Calculated properties

HSE06 run on Sr2La2Mg2TaSbO12 (P21) finished: calculated band gap = 5.95 eV
r2SCAN+rVV10 run on In3Se4 (P-3m1) finished: shear modulus = 26 GPa, Young's modulus = 66 GPa
r2SCAN+rVV10 run on RbPtBi (I4/mmm) finished: energy of formation = -0.08 eV per atom
G0W0@r2SCAN run on BaNd2PdO5 (P4/mbm) (remark: 4f levels left out) finished: least direct gap by G0W0 from r2SCAN = 4.32 eV, excess of the least direct gap over the band gap by G0W0 from r2SCAN = 0.09 eV
r2SCAN+rVV10 run on Ag2SnSeS2 (Cmc21) finished: density = 5.26 g/cm³, energy above competing phases = 40 meV/atom, cohesive energy = 3.39 eV/atom
r2SCAN run on Zr4Mn3Fe2Ni2Ru (Amm2) finished: shear modulus = 71 GPa, Young's modulus = 181 GPa
r2SCAN run on CoNi5Cu5ZnH6 (Pmmm) finished: net moment = 0.00 μB per atom
r2SCAN run on Ag14AlSn (Amm2) finished: net moment = 0.00 μB per atom